Simulation summary

* Sn₂AsSe (R-3m): DFT (LDA) ΔEf -0.19 eV per atom
* ordered CuAl₁.₅Ga₀.₅O₄ (R-3m): DFT (r2SCAN) (remark: doubtful: the cell's symmetry or starting geometry may have kept it from a lower structure) ΔEf -2.29 eV per atom
* TaW₂MoP₄ (Amm2): OFR2 ΔEf -0.61 eV per atom
* ordered HgS₀.₂₅Te₀.₇₅ (R3m): DFT (LDA) (remark: doubtful: it includes the strain energy of another functional's geometry) ΔEf -0.12 eV per atom
* Hf₄CO (P2/m): MACE-MPA-0 (machine-learned potential) ΔEf -1.29 eV per atom
* FeNi₃S₄ (P-43m): DFT (PBEsol) ΔEf -0.51 eV per atom
* ZnInAl₃ (Cm): hybrid DFT (HSE06) ΔEf 0.11 eV per atom
* ZrNbMoN₃ (P6₃22): MS-B86bl ΔEf -0.81 eV per atom
* Ti₂NbSb (Ama2): SevenNet-0 (machine-learned potential) ΔEf -0.39 eV per atom
* ordered HgS₀.₇₅Te₀.₁₂₅Se₀.₁₂₅ (Pm): optB88-vdW ΔEf -0.42 eV per atom
* Hf₂Mn (I4/mmm): PET-OMat-S (machine-learned potential) ΔEf -0.08 eV per atom
* CaPdGaGe (R3m): rVV10 ΔEf -0.56 eV per atom
* Sr₃Ga₂SnSi (Imm2): DFT (LDA) (remark: doubtful: it includes the strain energy of another functional's geometry) ΔEf -0.58 eV per atom
* Ag2HfZn3 (P4/mmm): MS2 (remark: doubtful: it includes the strain energy of another functional's geometry) ΔEf -0.11 eV per atom
* Nb₃V₂Ge (Cmmm): DFT (PBEsol) ΔEf -0.14 eV per atom
* YPt2B2C (I4/mmm): DFT (r2SCAN) ΔEf -0.72 eV per atom
* TiNbSe₄ (P-3m1): HSE06+D3(BJ) ΔEf -1.10 eV per atom
* PbB₂HfO₆ (R-3): MACE-MPA-0 (machine-learned potential) ΔEf -2.73 eV per atom
* BaAgAsSe₃ (P2₁/m): hybrid DFT (HSE06) (remark: doubtful: it includes the strain energy of another functional's geometry) ΔEf -0.81 eV per atom
* Y₂RhAgAl₄ (Amm2): DFT (PBEsol) ΔEf -0.64 eV per atom
* Cs₃SeO₄F (P-43m): DFT (r2SCAN) ΔEf -1.83 eV per atom
* full-Heusler ScAu₂Al: N12 ΔEf -0.63 eV per atom
* In₂SeBr₃Cl (Fmm2): DFT (r2SCAN) ΔEf -0.58 eV per atom
* CaMg6In2 (P4/mmm): DFT (PBEsol) ΔEf -0.13 eV per atom
* AlW₄ (I4/m): hybrid DFT (HSE06) ΔEf 0.01 eV per atom
* MgVCl₆ (R-3): MACE-MPA-0 (machine-learned potential) ΔEf -1.43 eV per atom
* ordered Ba₀.₅Sr₀.₅PdSiGe₂ (Amm2): DFT (r2SCAN) ΔEf -0.55 eV per atom
* RuRh₂Pd (P4/mmm): DFT (r2SCAN) ΔEf 0.02 eV per atom
* WMoRuNi (Pmm2): DFT (r2SCAN) ΔEf 0.08 eV per atom
* MnZnGe (P4/nmm): DFT (PBEsol) (remark: not the ground state) ΔEf -0.08 eV per atom
* ordered Hf₂In₀.₅Al₀.₅ (P-6m2): DFT (PBEsol) ΔEf -0.20 eV per atom
* Pt₅Ga (P-62m): r²SCAN+D3(BJ) ΔEf -0.22 eV per atom